| crystal | system | theory | remark | solute binding energy at the most stable site relative to a substitutional site in bulk CuAl2, negative if bound [eV] |
|---|---|---|---|---|
| Sn replacing Cu at the (211) twin in θ CuAl2 | areal solute density 1/0.74 nm⁻² | DFT (r2SCAN) | not checked against measurements; a lower, rearranged form isn't counted | -0.38 |